DFT results

Crystal & System & Functional & Remark & Result \\
\hline
bare (10$\bar{1}$0) facet of hexagonal wurtzite ZnO & F atom (bonded to 2 Zn of the surface) of reacted ClF3 (split into ClF2 (on O and Zn) and F (on Zn)), adsorbed at a surface density of 0.75 × 10¹⁴ per cm² & HSE06 ΔSCF on r2SCAN+rVV10 geometries & its lab check passed, but had no case like this; other products may be lower & F 1s core ionization energy (relative to the vacuum level of the surface with no adsorbate, calibrated using one experimental peak) 688.76 eV \\
hydroxylated hexagonal La2O3(0001), with 10.0 OH per nm² & F atom (bonded to 3 La of the surface) of reacted XeF2 (split into Xe (with no bond to the surface) and 2 × F (on La)), coverage 0.83 per nm² & r2SCAN ΔSCF on r2SCAN+rVV10 geometries & its lab check passed, but had no case like this; one of several forms of this termination; the surface is metastable, as it has a lower form; other products may be lower; a little less sure, as it converged slowly & F 1s core ionization energy (relative to the vacuum level of the surface with no adsorbate, calibrated using one experimental peak) 687.44 eV \\
clean AlN(10$\bar{1}$0) & F atom (bonded to Al of the surface) of reacted BF3 (split into BF2 (on Al and N) and F (on Al)), adsorbed at a surface density of 1.08 × 10¹⁴ per cm² & PBEsol ΔSCF on r2SCAN+rVV10 geometries & its lab check passed, but had no case like this; other products may be lower & F 1s core ionization energy (relative to the vacuum level of the surface with no adsorbate, calibrated using one experimental peak) 689.26 eV \\
bare β-Si3N4(0001) & F atom (in C5HF6O2; bonded to C; one of 6 alike) of reacted hexafluoroacetylacetone (enol) (split into C5HF6O2 (on N and Si) and H (on N)), coverage 0.67 per nm² & HSE06 ΔSCF on r2SCAN+rVV10 geometries & its lab check passed, but had no case like this; the surface is metastable, as it has a lower form; other products may be lower & F 1s core ionization energy (relative to the vacuum level of the surface with no adsorbate, calibrated using one experimental peak) 693.07 eV \\
bare alpha-Al$_{2}$O$_{3}$ (0001) & F atom (bonded to C, and to Al of the surface) of intact adsorbed CH3F, adsorbed at a surface density of 0.73 × 10¹⁴ per cm² & HSE06 ΔSCF on r2SCAN+rVV10 geometries & its lab check passed, but had no case like this; less sure, as electrons probably drifted into a level that the hole pulls down & F 1s core ionization energy (relative to the vacuum level of the surface with no adsorbate, calibrated using one experimental peak) 693.96 eV \\
Si$_{0.5}$Ge$_{0.5}$(100) with all dimers as OH–Si–Ge–H, alternating in orientation along the row & F atom (bonded to Si of the surface) of reacted NF3 (split into F2N (on Ge) and F (on Si)), adsorbed at a surface density of 0.82 × 10¹⁴ per cm² & PBEsol ΔSCF on r2SCAN+rVV10 geometries & one random arrangement of the alloy; other products may be lower & F 1s core ionization energy (relative to the vacuum level of the surface with no adsorbate, calibrated using one experimental peak) 689.99 eV \\
fluorinated monoclinic HfO$_{2}$(001) surface with 7.6 bridging F atoms per nm² & F atom (in C4F5; bonded to C; one of 4 alike) of reacted hexafluorobutadiene (split into C4F5 (on Hf and O) and F (on Hf)), adsorbed at a surface density of 0.95 × 10¹⁴ per cm² & HSE06 ΔSCF on r2SCAN+rVV10 geometries & its lab check passed, but had no case like this; one of several forms of this termination; the surface is metastable, as it has a lower form; other products may be lower & F 1s core ionization energy (relative to the vacuum level of the surface with no adsorbate, calibrated using one experimental peak) 693.97 eV \\
fluorinated anatase TiO$_{2}$(101) bearing F at 5.2 terminal and 5.2 bridging sites per nm² & surface F atom (bonded to Si of the adsorbate; 1.3 Å above the adsorbate-free surface's top heavy atom) beside reacted SiH2I2 (split into FH2ISi (with F from the slab, with no bond to the surface) and I (on Ti)), adsorbed at a surface density of 0.86 × 10¹⁴ per cm² & HSE06 ΔSCF on r2SCAN+rVV10 geometries & its lab check passed, but had no case like this; other products may be lower & F 1s core ionization energy (relative to the vacuum level of the surface with no adsorbate, calibrated using one experimental peak) 692.16 eV \\
clean InP(110) & F atom (in F5W; bonded to W; F-W 1.88 Å) of the adsorbed product of the step WF6 → WF5* + F*, adsorbed at a surface density of 0.68 × 10¹⁴ per cm² & PBEsol ΔSCF on r2SCAN+rVV10 geometries & its lab check passed, but had no case like this; the product may have lower forms; less sure, as electrons probably drifted into a level that the hole pulls down & F 1s core ionization energy (relative to the vacuum level of the surface with no adsorbate, calibrated using one experimental peak) 689.21 eV \\
bare Mo(110) & F atom (in C2H6FSi; bonded to Si, and to Mo of the surface) of reacted SiMe3F (split into C2H6FSi (on Mo) and CH3 (on Mo)), coverage 0.89 per nm² & PBEsol ΔSCF on r2SCAN+rVV10 geometries & its lab check passed, but had no case like this; other products may be lower & F 1s core-level binding energy (CLBE, Fermi-level reference, aligned to one measured peak) 685.52 eV \\